{"compound": "Ag4Hg3Sn2Se9", "space_group": "P1", "system": "(01-1) surface", "method": "r2SCAN+rVV10", "surface energy σ [J m⁻²]": 0.37}
{"compound": "In3Te2Se", "space_group": "I4/mmm", "system": "(110)-oriented surface", "method": "r2SCAN+rVV10", "surface energy σ [J m⁻²]": 0.36}
{"compound": "Cs2MgCl4", "space_group": "Pnma", "system": "(013)-oriented surface", "method": "r2SCAN+rVV10", "surface energy σ [J m⁻²]": 0.22}
{"compound": "Ta2NiRhBe2", "space_group": "Cmcm", "system": "(130) surface, no spin", "method": "DFT (r2SCAN)", "surface energy σ [J m⁻²]": 2.55}
{"compound": "ThFe5", "space_group": "P6/mmm", "system": "(21-30) surface", "method": "DFT (r2SCAN)", "surface energy σ [J m⁻²]": 2.02}
{"compound": "germanium monoarsenide (GeAs)", "space_group": "R-3m", "system": "(0001)-oriented surface", "method": "DFT (r2SCAN)", "surface energy σ [J m⁻²]": 0.14}
{"compound": "Ba3AgCdS3F3", "space_group": "Pmm2", "system": "(012)-oriented surface", "method": "DFT (r2SCAN)", "remark": "may be polar", "surface energy σ [J m⁻²]": 0.66}
{"compound": "Ba5Ni2Bi", "space_group": "I4/mcm", "system": "(101)-oriented surface", "method": "DFT (r2SCAN)", "remark": "perhaps lowered by a distortion", "surface energy σ [J m⁻²]": 0.38}